DFT results

According to MACE-MPA-0 (machine-learned potential), KRbPdH2 in Cmcm, no. 63 has a G_VRH of 6.48 GPa, a VRH-averaged elastic modulus E of 17.38 GPa, a largest normal-mode wavenumber at the simulation cell's Brillouin-zone center of 1688 cm-1, a Rb2PdH2–K2PdH2 mixing energy (I4/mmm endmembers as reference) of 3.454 meV atom⁻¹, a Poisson's ratio (Voigt–Reuss–Hill average) of 0.342 and a longitudinal wave velocity of the polycrystalline aggregate of 2.816 km/s.
According to PET-OMAD-S (machine-learned potential), ordered NbSe0.75S0.25 in P-6m2, no. 187 has a G_VRH of 67.58 GPa, a VRH-averaged elastic modulus E of 176.7 GPa, an elastic stiffness c11 of 200.3 GPa, an elastic stiffness c12 of 103.1 GPa, an elastic stiffness c13 of 135.8 GPa and an elastic stiffness c33 of 258.1 GPa.
At the PET-MAD-S 1.6 (machine-learned potential) level, CsAgSe in P63/mmc, no. 194 shows a G_VRH of 15.98 GPa, a VRH-averaged elastic modulus E of 40.54 GPa, an elastic stiffness c11 of 64.19 GPa, an elastic stiffness c12 of 25.06 GPa, an elastic stiffness c13 of 15.33 GPa and an elastic stiffness c33 of 36.45 GPa.
According to SevenNet-0 (machine-learned potential), Hf2SnTiO8 in Cmm2, no. 35 has a G_VRH of 90.82 GPa, a VRH-averaged elastic modulus E of 235.8 GPa, a Poisson's ratio (Voigt–Reuss–Hill average) of 0.298, a longitudinal wave velocity of the polycrystalline aggregate of 6.533 km/s, a polycrystalline shear wave velocity of 3.503 km/s and an elastic Debye temperature θ_D of 506.2 K.
According to PET-OMAD-S (machine-learned potential), SrCu5 in F-43m, no. 216 has a G_VRH of 17.93 GPa, a VRH-averaged elastic modulus E of 50.40 GPa, an elastic stiffness c11 of 115.5 GPa, an elastic stiffness c12 of 75.25 GPa, an elastic stiffness c44 of 16.60 GPa and a Poisson's ratio (Voigt–Reuss–Hill average) of 0.405.
At the MACE-MPA-0 (machine-learned potential) level, ordered Mg0.5Hg0.5O in R-3m, no. 166 shows a G_VRH of 29.76 GPa, a VRH-averaged elastic modulus E of 80.16 GPa, an elastic stiffness c11 of 127.8 GPa, an elastic stiffness c12 of 39.74 GPa, an elastic stiffness c13 of 45.19 GPa and an elastic stiffness c33 of 341.7 GPa.
According to PET-MAD-S 1.6 (machine-learned potential), TiTaWAl in F-43m, no. 216 has a G_VRH of 56.95 GPa, a VRH-averaged elastic modulus E of 152.2 GPa, an elastic stiffness c11 of 193.1 GPa, an elastic stiffness c12 of 135.2 GPa, an elastic stiffness c44 of 89.37 GPa and a Poisson's ratio (Voigt–Reuss–Hill average) of 0.336.
At the PET-OMAD-S (machine-learned potential) level, Hf2TiSiO8 in I-4m2, no. 119 shows a G_VRH of 78.37 GPa, a VRH-averaged elastic modulus E of 209.7 GPa, a largest normal-mode wavenumber at the simulation cell's Brillouin-zone center of 950.2 cm-1, a HfSiO4–HfTiO4 mixing energy (I41/amd endmembers as reference) of 7.830 meV atom⁻¹, a Poisson's ratio (Voigt–Reuss–Hill average) of 0.338 and a longitudinal wave velocity of the polycrystalline aggregate of 6.842 km/s.